r²SCAN+rVV10//rev-vdW-DF2 gives MoOCl2* → MoCl2* + O* on the Mo/Si-terminated (110) surface of tetragonal MoSi2 (remark: the same calculation in rev-vdW-DF2 missed its lab check) an activation barrier relative to the adsorbed reactant of 0.75 eV.
r²SCAN+rVV10//rev-vdW-DF2 predicts that splitting of CH2CN* into CH2* + CN* on the mixed nickel/silicon-terminated NiSi(111) surface (remark: the same calculation in rev-vdW-DF2 missed its lab check) has an activation barrier relative to the adsorbed reactant of 2.01 eV.
rev-vdW-DF2 gives the reaction CH3CH* → CH3C* + H* on Al-terminated Al3Ta(110) (remark: this method missed its lab check) an activation barrier relative to the adsorbed reactant of 0.86 eV.
optB88-vdW//rev-vdW-DF2 gives the reaction AlCpCl2* → AlCpCl* + Cl* on Al/Sc-terminated Al3Sc(111) (remark: the same calculation in rev-vdW-DF2 missed its lab check) an activation barrier relative to the adsorbed reactant of 0.13 eV and an energy of the activated complex relative to the reactant in the gas phase of -1.91 eV.
optB88-vdW//rev-vdW-DF2 predicts that H2O(a) → OH(a) + H(a) on the Mo(110) surface with a preadsorbed bromine density of 6.2 atoms/nm² (surface cell area 1.12 nm²) (remark: the same calculation in rev-vdW-DF2 missed its lab check on clean surfaces' barriers) has an activation barrier relative to the adsorbed reactant of 0.64 eV, an Ea,rev (from separately adsorbed products) of 1.78 eV and a change in apparent activation energy relative to the clean surface, both measured from the gas phase of 0.21 eV.
r²SCAN+rVV10//rev-vdW-DF2 gives the reaction Al(C2H5)F2* → Al(C2H5)F* + F* on Al/Ir-terminated IrAl(110) (remark: the same calculation in rev-vdW-DF2 missed its lab check) an activation barrier relative to the adsorbed reactant of 0.79 eV and an energy of the activated complex relative to the reactant in the gas phase of -1.61 eV.
rev-vdW-DF2 gives the surface reaction RhF_ad → Rh_ad + F_ad on Si/Rh(111) (Si precoverage 15.9 atoms nm⁻²) (surface cell area 1.01 nm²) (remark: this method missed its lab check on clean surfaces' barriers) an activation barrier relative to the adsorbed reactant of 0.21 eV, an Ea,rev (from separately adsorbed products) of 0.88 eV and a change in apparent activation energy relative to the clean surface, both measured from the gas phase of -2.08 eV.
RPBE//rev-vdW-DF2 gives Ru(OH)F4(a) → RuOF4(a) + H(a) on the Ru(0001) facet an activation barrier relative to the adsorbed reactant of 0.98 eV.
r²SCAN+rVV10//rev-vdW-DF2 predicts that the reaction IrO(EtCp)* → IrO* + (EtCp)* on Ir(111) (remark: the same calculation in rev-vdW-DF2 missed its lab check; a much lower path may exist; DFT didn't follow the whole path) has an activation barrier relative to the adsorbed reactant of 1.07 eV.
rev-vdW-DF2 predicts that AlHCl2(a) → AlHCl(a) + Cl(a) on the Cu(111) facet (remark: this method missed its lab check) has an activation barrier relative to the adsorbed reactant of 0.34 eV and an energy of the activated complex relative to the reactant in the gas phase of -1.09 eV.
r²SCAN+rVV10//rev-vdW-DF2 gives the reaction CH2CH* → C2H2* + H* on N/Ti-terminated TiN(100) (remark: the same calculation in rev-vdW-DF2 missed its lab check) an activation barrier relative to the adsorbed reactant of 1.63 eV.
r²SCAN+rVV10//rev-vdW-DF2 gives the reaction (Cp)* → cyclo[CCHCHCHCH]* + H* on Hf/N-terminated HfN(100) (remark: the same calculation in rev-vdW-DF2 missed its lab check; the program warned about an electronic state) an activation barrier relative to the adsorbed reactant of 1.48 eV.